Task: estimate the PBEsol on r2SCAN+rVV10 geometries result for a free-standing (110) film of 6 cation layers cut from tetragonal (P42/nmc) HfO2 (indexed on a 3.6 × 3.6 × 5.2 Å cell, with 3 H2O taken up on each face per 26 Å² cell) (remark: not checked against measurements; some molecules are loosely bound and turn easily; sensitive to the arrangement of H).
Answer: magnitude of the difference between its faces' vacuum levels 0.01 eV